Computed values

With HSE06, we obtain for LaRbO2 [R-3m, no. 166] a calculated VBM–CBM gap of 4.9 eV.

With r2SCAN+rVV10, we obtain for Bi10Pb13Te15 [C2/m, no. 12] a ρ of 8.55 g/cm^3, an E_compound − E_competing phases of 38 meV/atom, an energy of cohesion of 3.04 eV per atom and a DOS at EF of 0.17 per eV per atom.